Computed values

tetragonal MgAl2Se4 (space group I-42m), Br_Se center, sublattice concentration 1/20 / r²SCAN / lattice constant a: 5.523 angstrom / c-axis length: 11.76 angstrom / mean distance between the dopant and its 3 nearest neighbours: 2.618 angstrom / ΔV_atom/V_atom: 1.245 %
rhombohedral Sc6IrO12 (space group R-3) / HSE / lattice constant a: 9.225 angstrom / c-axis length: 8.709 angstrom / theoretical density: 5.075 g/cc / average nearest-neighbor distance: 1.988 angstrom / average distance between Sc and its 6 nearest neighbours: 2.125 angstrom
tetragonal Ir5Sn7 (space group I4mm), Sb_Sn center (site 2 of 3), sublattice concentration 1/21 / r²SCAN / lattice constant a: 8.584 angstrom / c-axis length: 6.503 angstrom / mean distance between the dopant and its 10 nearest neighbours: 2.996 angstrom / ΔV_atom/V_atom: 0.176 %
Au2Al (space group Fmmm) / GGA-PBEsol / lattice constant a: 4.701 angstrom / unit cell dimension b: 4.707 angstrom / theoretical density: 14.45 g/cc / average nearest-neighbor distance: 2.721 angstrom / average distance between Au and its 14 nearest neighbours: 2.956 angstrom